amorphous InGaZnO4, O atom (bonded to 2 In and 1 Zn at 1.94 to 2.17 Å), defect-free, quenched sample 1
functional: r2SCAN
remark: such values missed their lab check; a learned potential made the glass
quadrupole coupling C_Q of ¹⁷O: 4.59 MHz
field-gradient asymmetry η: 0.30